Calculated properties

## NaV2Cl6 [C2/m]
r²SCAN+U results
C_abs/V of a small sphere in water (400–700 nm): 1.3 μm²/μm³
C_abs/V of a small sphere in water (700–1350 nm): 0.29 μm²/μm³

## Co2SnGe [P21/c]
r2SCAN results
C_abs/V of a small sphere in water (400–700 nm): 13 μm²/μm³
C_abs/V of a small sphere in water (700–1350 nm): 5.2 μm²/μm³

## Ca2Pd3Sn [R-3m]
r2SCAN results
C_abs/V of a small sphere in water (400–700 nm): 29 μm²/μm³
C_abs/V of a small sphere in water (700–1350 nm): 4.9 μm²/μm³

## ZnGa5Al6 [C2/m]
r2SCAN results
C_abs/V of a small sphere in water (400–700 nm): 2.0 μm²/μm³
C_abs/V of a small sphere in water (700–1350 nm): 0.66 μm²/μm³

## UIr3B2 [P6/mmm]
r2SCAN results
C_abs/V of a small sphere in water (400–700 nm): 12 μm²/μm³
C_abs/V of a small sphere in water (700–1350 nm): 3.7 μm²/μm³

## OsGe2 [C2/m]
r2SCAN results
C_abs/V of a small sphere in water (400–700 nm): 4.4 μm²/μm³
C_abs/V of a small sphere in water (700–1350 nm): 1.4 μm²/μm³

## Ba4AgIn2 [I4/mmm]
r2SCAN results
C_abs/V of a small sphere in water (400–700 nm): 33 μm²/μm³
C_abs/V of a small sphere in water (700–1350 nm): 9.8 μm²/μm³

## CuBeCr4S8 [F-43m]
r2SCAN results
C_abs/V of a small sphere in water (400–700 nm): 8.9 μm²/μm³
C_abs/V of a small sphere in water (700–1350 nm): 2.2 μm²/μm³

## Cu2Te2Se5 [C2/m]
r²SCAN+rVV10 results
C_abs/V of a small sphere in water (400–700 nm): 14 μm²/μm³
C_abs/V of a small sphere in water (700–1350 nm): 4.2 μm²/μm³

## C15 GdPt2
r2SCAN results
C_abs/V of a small sphere in water (400–700 nm): 11 μm²/μm³
C_abs/V of a small sphere in water (700–1350 nm): 4.5 μm²/μm³

## RhPt4In [C2/m]
r2SCAN results
C_abs/V of a small sphere in water (400–700 nm): 14 μm²/μm³
C_abs/V of a small sphere in water (700–1350 nm): 3.0 μm²/μm³

## YPd9Bi2 [P4/mmm]
r2SCAN results
C_abs/V of a small sphere in water (400–700 nm): 13 μm²/μm³
C_abs/V of a small sphere in water (700–1350 nm): 4.1 μm²/μm³

## LaMgPt2P2 [P-3m1]
r2SCAN results
C_abs/V of a small sphere in water (400–700 nm): 17 μm²/μm³
C_abs/V of a small sphere in water (700–1350 nm): 8.9 μm²/μm³

## NbFeGa [Imma]
r2SCAN results
C_abs/V of a small sphere in water (400–700 nm): 13 μm²/μm³
C_abs/V of a small sphere in water (700–1350 nm): 4.5 μm²/μm³

## Ba2Ag5Zn4 [C2/m]
r2SCAN results
C_abs/V of a small sphere in water (400–700 nm): 28 μm²/μm³
C_abs/V of a small sphere in water (700–1350 nm): 4.4 μm²/μm³

## TiTaMnCo [F-43m]
r2SCAN results
C_abs/V of a small sphere in water (400–700 nm): 8.0 μm²/μm³
C_abs/V of a small sphere in water (700–1350 nm): 3.9 μm²/μm³

## YZnGa [P-6m2]
r2SCAN results
C_abs/V of a small sphere in water (400–700 nm): 19 μm²/μm³
C_abs/V of a small sphere in water (700–1350 nm): 6.4 μm²/μm³

## Pt9ZnSb2 [P4/mmm]
r2SCAN results
C_abs/V of a small sphere in water (400–700 nm): 8.1 μm²/μm³
C_abs/V of a small sphere in water (700–1350 nm): 2.2 μm²/μm³

## Pd8Au [I4/mmm]
r2SCAN results
C_abs/V of a small sphere in water (400–700 nm): 16 μm²/μm³
C_abs/V of a small sphere in water (700–1350 nm): 3.2 μm²/μm³

## V2MnFe [P4/mmm]
r2SCAN results
C_abs/V of a small sphere in water (400–700 nm): 11 μm²/μm³
C_abs/V of a small sphere in water (700–1350 nm): 6.3 μm²/μm³

## BaMgSb2 [P4/nmm]
r²SCAN+rVV10 results
C_abs/V of a small sphere in water (400–700 nm): 8.7 μm²/μm³
C_abs/V of a small sphere in water (700–1350 nm): 16 μm²/μm³

## Rh6IrCu [P4/mmm]
r2SCAN results
C_abs/V of a small sphere in water (400–700 nm): 7.0 μm²/μm³
C_abs/V of a small sphere in water (700–1350 nm): 1.4 μm²/μm³

## bct In
r2SCAN results
C_abs/V of a small sphere in water (400–700 nm): 3.7 μm²/μm³
C_abs/V of a small sphere in water (700–1350 nm): 1.2 μm²/μm³

## Hf3Rh5 [Pbam]
r2SCAN results
C_abs/V of a small sphere in water (400–700 nm): 12 μm²/μm³
C_abs/V of a small sphere in water (700–1350 nm): 4.2 μm²/μm³